At the DD-PBE0 on HSE06 geometries level, an Al-for-Ti substitution in rutile (TiO2) (charge +1, spin 1, about Cs symmetry, nucleus: Ti with 6 O at 1.83 to 2.15 Å, 2.15 Å from the atom with the most spin) shows an isotropic part of the ⁴⁷Ti hyperfine tensor of 2.69 MHz, an A_dip(⁴⁷Ti) (A∥ = A_iso + 2A_dip) of -0.08 MHz, a quadrupole coupling constant eQV_zz/h for titanium-47 of 20.5 MHz and a Voronoi spin population of the atom of -0.033 electrons.